DFT results

With a learned potential, on slabs that it relaxed and DFT didn't, we obtain for Cr5O12 (#60) a weighted surface energy ⟨γ⟩ from the Wulff construction (slabs optimised with an ML potential, not with DFT) of 0.85 J/m2, an area fraction of the dominant facet family in the Wulff shape (MLIP-relaxed slabs, no DFT relaxation) of 21 %, an equilibrium morphology flatness from MLFF-optimised slabs without DFT re-optimisation of 1.05, an equilibrium crystal shape (ECS) elongation from MLFF-relaxed slabs without DFT relaxation of 1.15 and a Wulff shape sphericity (MLIP-relaxed slabs, no DFT relaxation) of 0.95.
With DFT-r2SCAN, we obtain for the (310) surface of Ni7Ga3 (#12) a surface energy of 2.0 J/m2.
Calculations on the (001) surface of Ca3LaPd4 (#38) (slab: large) with BEEF-vdW, on RPBE's structures yield an E_ads(H) from BEEF-vdW of -0.30 eV, an E_ads(S) from BEEF-vdW of -2.49 eV and an E_ads(H) − E_ads(S) (BEEF-vdW) of 2.19 eV.
With DFT-r2SCAN, we obtain for Ac2Ir (#62) a total magnetic moment per atom of 0.0 μ_B/atom.
Calculations on TbScGe (#139) with DFT-r2SCAN yield a volume of 23 A^3/atom.
With DFT-r2SCAN, we obtain for cubic perovskite SrSnO3 a modulus of rigidity of 102 GPa and a Young's modulus of 254 GPa.
Calculations on the (001) surface of LaMg6Ge2 (C2/m) with RPBE yield a Cl adsorption energy (RPBE) of -2.078 eV.
Calculations on WNiB2 (#62) with DFT-r2SCAN yield a volume of 9 A^3/atom.